compound & space group & system & theory & ΔE$_{f}$ [eV] \\
\hline
CaAg$_{2}$TeSe$_{4}$ & Imma & neutral missing Ag atom (site 1 of 2), relative to the pure elements, supercell of 32 atoms & SevenNet-l3i5 (machine-learned potential) & 0.55 \\